{"formula": "magnesium diselenite (001)", "sg": "Pbcn", "case": "top layer Se, then O", "xc": "DFT (r2SCAN)", "shift of the outer Se atoms toward the vacuum, relative to the slab midplane [Å]": -0.01}
{"formula": "Ba2TmCu3O6 (101)", "sg": "P4/mmm", "case": "top layer CuO, then Ba", "xc": "DFT (r2SCAN)", "shift of the outer Cu atoms toward the vacuum, relative to the slab midplane [Å]": 0.15, "shift of the outer O atoms toward the vacuum, relative to the slab midplane [Å]": 0.14}
{"formula": "C30H26Cu3N4O10 (01-1)", "sg": "P-1", "case": "top layer H (out of CH), then H (out of CH2), half a layer of H, C, C (out of CH) and 2 H", "xc": "r2SCAN+rVV10", "shift of the outer H atoms toward the vacuum, relative to the slab midplane [Å]": 0.11}
{"formula": "La4N2Se3", "sg": "C2/c", "case": "(110) surface, ending in Se over La", "xc": "r2SCAN+rVV10", "shift of the outer Se atoms toward the vacuum, relative to the slab midplane [Å]": -0.02}
{"formula": "ordered Hg0.5Zn0.5Te (010)", "sg": "Pmc21", "case": "top layer Te, then Zn", "xc": "r2SCAN+rVV10", "shift of the outer Te atoms toward the vacuum, relative to the slab midplane [Å]": 0.22}
{"formula": "MgV4O10·4H2O (100)", "sg": "P-1", "case": "top layer O, then H", "xc": "r2SCAN+U", "shift of the outer O atoms toward the vacuum, relative to the slab midplane [Å]": -0.12}
{"formula": "lithium hexafluorotantalate (11-26)", "sg": "R-3", "case": "top layer F, then 2 F", "xc": "DFT (r2SCAN)", "shift of the outer F atoms toward the vacuum, relative to the slab midplane [Å]": -0.48}
{"formula": "half-Heusler YbPtSb (110)", "case": "top layer YbPtSb, then YbPtSb", "xc": "DFT (r2SCAN)", "shift of the outer Sb atoms toward the vacuum, relative to the slab midplane [Å]": 0.03, "shift of the outer Pt atoms toward the vacuum, relative to the slab midplane [Å]": -0.21, "shift of the outer Yb atoms toward the vacuum, relative to the slab midplane [Å]": 0.07}